With r²SCAN, we obtain for a Ga atom (bonded to 5 O at 1.85 to 2.21 Å) in amorphous Ga-Zn-O with Ga:Zn = 5:1 (defect-free, melt-quenched sample 5) (remark: such values missed their lab check; a learned potential made the glass) a C_Q(⁷¹Ga) of -22.1 MHz and an EFG tensor asymmetry of 0.34.

With r²SCAN, we obtain for a Ga atom (neighbours O at 1.93, 1.94, 1.98 and 1.99 Å; H at 1.58 Å; nearest metal Ga at 2.85 Å; 1.58 Å from the defect) at interstitial H (charge -1; as H on metal; nearest metals Ga at 1.6 Å, Ga at 2.1 Å, In at 2.9 Å, Ga at 3.0 Å and Ga at 3.0 Å) in amorphous In-Ga-O with In:Ga = 1:5 (remark: such values missed their lab check; a learned potential made the glass; usually not the lowest form at this charge) a C_Q(⁷¹Ga) of 11.8 MHz and an EFG tensor asymmetry of 0.85.